Calculations on LiGaAsCl (I212121) with MACE-MPA-0 (machine-learned potential) yield a ΔH_f of -0.81 eV per atom.

Calculations on LaYAl2O6 (I-42m) with WC (remark: doubtful: it includes the strain energy of another functional's geometry) yield a ΔH_f of -3.57 eV per atom.

Calculations on tetragonal Sn3CGe2 (I-4m2, #119) with r²SCAN+rVV10 yield a ΔH_f of 0.45 eV per atom.

Calculations on monoclinic SnSi7C8 (Pm, #6) with GGA-PBEsol (remark: doubtful: it includes the strain energy of another functional's geometry) yield a ΔH_f of -0.08 eV per atom.

Calculations on Hf2S3Te (P3m1) with PBE+D3(BJ) yield a ΔH_f of -1.46 eV per atom.

With PET-MAD-S 1.6+D3(BJ) (machine-learned potential), we obtain for orthorhombic Cs2Pb2Cl3Br3 (Pmm2, #25) a ΔH_f of -1.74 eV per atom.

Calculations on cubic FeCoPd2 (F-43m, #216) with PET-OMat-S (machine-learned potential) yield a ΔH_f of 0.08 eV per atom.

Calculations on orthorhombic Fe2CoCu (Cmmm, #65) with MACE-MPA-0 (machine-learned potential) yield a ΔH_f of 0.09 eV per atom.

With DFT-LDA, we obtain for trigonal VReS2Se2 (P3m1, #156) (remark: doubtful: it includes the strain energy of another functional's geometry) a ΔH_f of -0.63 eV per atom.

With MS2, we obtain for hexagonal SnSi5 (P-6m2, #187) (remark: doubtful: it includes the strain energy of another functional's geometry) a ΔH_f of 0.13 eV per atom.

Calculations on CdSnO2 (P4/nmm) with r²SCAN+D3(BJ) yield a ΔH_f of -1.16 eV per atom.

With GGA-PBEsol, we obtain for hexagonal InAlSn4P2 (P-6m2, #187) a ΔH_f of 0.03 eV per atom.